r2SCAN+rVV10 run on single Cu adatom on Ta(110) with Bi in a quarter of its top layer (remark: this method missed its lab check on metal adatoms; the adatom is metastable, as it's lower once it enters or rearranges the surface; probably depends on the cell's size; the added element's arrangement is assumed) finished: adatom adsorption energy, E_ads = E(slab+atom) − E(slab) − E(atom) = -3.694 eV
r2SCAN+rVV10 run on Sn adatom on Cu(110) (remark: this method missed its lab check on metal adatoms) finished: adatom adsorption energy, E_ads = E(slab+atom) − E(slab) − E(atom) = -4.417 eV
r2SCAN+rVV10 run on one Fe adatom on H/Si(100)-(2×1) with H–Si–Si–H dimers (remark: this method missed its lab check on metal adatoms; the adatom is metastable, as it's lower once it enters or rearranges the surface; it lies within the top layers, so is no ordinary adatom) finished: adatom adsorption energy, E_ads = E(slab+atom) − E(slab) − E(atom) = -2.852 eV
rev-vdW-DF2 run on one Mn adatom on monolayer WS2 stretched biaxially by 1.5% (remark: the same calculation in r2SCAN+rVV10 missed its lab check on metal adatoms; a closer site of lower spin may have been missed; functionals disagree on its spin) finished: adatom adsorption energy, E_ads = E(slab+atom) − E(slab) − E(atom) = -0.650 eV
PBEsol run on Ag adatom on Rh(100) (remark: the same calculation in r2SCAN+rVV10 missed its lab check on metal adatoms) finished: adatom adsorption energy, E_ads = E(slab+atom) − E(slab) − E(atom) = -3.153 eV
r2SCAN+rVV10 run on a single Ag adatom on Hf(0001) (remark: this method missed its lab check on metal adatoms; the slab's magnetism may be an artefact) finished: adatom adsorption energy, E_ads = E(slab+atom) − E(slab) − E(atom) = -3.354 eV
rev-vdW-DF2 run on single Ga atom adsorbed on Ru(0001) with a monolayer of H in the fcc hollow sites (remark: the same calculation in r2SCAN+rVV10 missed its lab check on metal adatoms) finished: adatom adsorption energy, E_ads = E(slab+atom) − E(slab) − E(atom) = -2.527 eV
PBEsol run on a single Cu adatom on Pt(111) with a quarter monolayer of I (remark: the same calculation in r2SCAN+rVV10 missed its lab check on metal adatoms; the added element's arrangement is assumed) finished: adatom adsorption energy, E_ads = E(slab+atom) − E(slab) − E(atom) = -3.873 eV
PBEsol run on a single Sn adatom on Ir(111) (remark: the same calculation in r2SCAN+rVV10 missed its lab check on metal adatoms) finished: adatom adsorption energy, E_ads = E(slab+atom) − E(slab) − E(atom) = -4.971 eV
r2SCAN+rVV10 run on single Co adatom on Mo(110) with Ge in a quarter of its top layer (remark: this method missed its lab check on metal adatoms; the added element's arrangement is assumed) finished: adatom adsorption energy, E_ads = E(slab+atom) − E(slab) − E(atom) = -3.783 eV
HSE06+D3(BJ)//r2SCAN+rVV10 run on O/GaAs(110) (single adatom, bare surface) (remark: not checked against measurements) finished: adatom adsorption energy, E_ads = E(slab+atom) − E(slab) − E(atom) = -4.147 eV
r2SCAN+rVV10 run on single Co adatom on Al(111) with Ge in a quarter of its top layer (remark: this method missed its lab check on metal adatoms; the adatom is metastable, as it's lower once it enters or rearranges the surface; functionals disagree on its spin; the added element's arrangement is assumed) finished: adatom adsorption energy, E_ads = E(slab+atom) − E(slab) − E(atom) = -3.273 eV
r2SCAN+rVV10 run on isolated Ti adatom on Co(0001) under 1.5% biaxial tensile strain (remark: this method missed its lab check on metal adatoms) finished: adatom adsorption energy, E_ads = E(slab+atom) − E(slab) − E(atom) = -4.953 eV
RPBE run on isolated Co adatom on Ag(111) under 3% biaxial tensile strain (remark: the same calculation in r2SCAN+rVV10 missed its lab check on metal adatoms) finished: adatom adsorption energy, E_ads = E(slab+atom) − E(slab) − E(atom) = -1.909 eV
r2SCAN+rVV10 run on Ni adatom on Zn(0001) (remark: this method missed its lab check on metal adatoms; the adatom is partly embedded, or the surface buckles under it) finished: adatom adsorption energy, E_ads = E(slab+atom) − E(slab) − E(atom) = -2.671 eV